{"compound": "orthorhombic La₅Ge₂Te", "space_group": "Fmmm, No. 69", "system": "Sn on the Ge site (SnGe) (site 2 of 2), 1/8 substitution", "method": "DFT-PBEsol", "density of states N(E) averaged over approximately E_F ± 0.4 eV [states/eV per atom]": 1.155}
{"compound": "rhombohedral Ni₆Pd", "space_group": "R3̄m, No. 166", "method": "DFT-PBEsol", "calculated band gap [eV]": 0.0}
{"compound": "monoclinic Zr₄GeP₂", "space_group": "P2₁/m, No. 11", "system": "neutral H in an interstitial position (Hᵢ), 28-atom cell, μ_i = μ_i(pure element)", "method": "optB88-vdW", "remark": "doubtful: it includes the strain energy of another functional's geometry", "formation energy E_f [eV]": -0.9}
{"compound": "tetragonal BiLaO₂I₂", "space_group": "P4mm, No. 99", "method": "HSE06+D3", "median of the optical transition energies [eV]": 6.670}
{"compound": "rhombohedral TaYN₂", "space_group": "R3̄m, No. 166", "system": "S on the N site (SN), 1/14 substitution", "method": "DFT-HSE06", "substitution energy E_sub [eV]": 1.7}
{"compound": "orthorhombic SnCa₂Ba", "space_group": "Cmcm, No. 63", "system": "(110) surface, 9.5 Å thick film", "method": "DFT-HSE06", "density of states N(E) averaged over approximately E_F ± 0.2 eV [states/eV per atom]": 0.595}
{"compound": "hexagonal Li₃Ba₃SbBi₂", "space_group": "P6̄2m, No. 189", "method": "MACE-MPA-0 (machine-learned potential)", "stiffness matrix element C44 [GPa]": 22.52, "highest zone-center phonon frequency of the computed cell [1/cm]": 239.8, "Poisson's ratio (Hill)": 0.238, "polycrystalline longitudinal elastic wave velocity v_l [km s⁻¹]": 2.941, "speed of sound (shear waves, polycrystal) [km s⁻¹]": 1.724, "θ_D^el [K]": 176.7}
{"compound": "trigonal HfP₂O₆F₂", "space_group": "P3̄m1, No. 164", "method": "r2SCAN+D3(BJ)", "effective mass of electrons [m_e]": 0.97}
{"compound": "ReMoTaSe₆", "system": "sheet", "method": "DFT-PBEsol", "electron affinity (EA) [eV]": 4.0}
{"compound": "monoclinic In₂ScN₃", "space_group": "Cc, No. 9", "system": "Pb on the In site (PbIn) (site 2 of 2), 1/12 substitution", "method": "DFT-r2SCAN", "a [Å]": 10.64, "unit cell dimension b [Å]": 6.143, "cell parameter along the c axis [Å]": 6.682, "avg. dopant–NN distance (4 neighbors) [Å]": 2.271, "change in average atomic volume [%]": 1.347}
{"compound": "stannite SnZnCu₂S₄", "system": "Mn on the Cu site (MnCu), Mn doping level: 12.5%", "method": "PBEsol+DMFT", "largest persistent d-electron local moment in the paramagnet [Bohr magnetons]": 4.745, "largest instantaneous d-electron local moment [Bohr magnetons]": 4.774}
{"compound": "monoclinic GaSn₂CuO₄", "space_group": "C2/m, No. 12", "system": "(100) surface, 11.3 Å thick film", "method": "DFT-HSE06", "electron affinity (EA) [eV]": 3.0}
{"compound": "monoclinic Ca₂Sr₃Ba₄", "space_group": "C2/m, No. 12", "system": "(010) surface, 6.7 Å thick film", "method": "r2SCAN+SOC", "density of states N(E) averaged over approximately E_F ± 0.2 eV [states/eV per atom]": 1.394}
{"compound": "cubic Ir₃Ba₂O₉", "space_group": "I23, No. 197", "method": "DFT-PBEsol", "density of states N(E) averaged over approximately E_F ± 0.4 eV [states/eV per atom]": 0.539}
{"compound": "hexagonal IrBaO₃", "space_group": "P6₃mc, No. 186", "method": "MACE-MPA-0 (machine-learned potential)", "ΔE_f [eV atom⁻¹]": -1.7}
{"compound": "monoclinic Nb₆AlMg₂C₃", "space_group": "Cm, No. 8", "method": "DFT-HSE06", "calculated band gap [eV]": 0.0}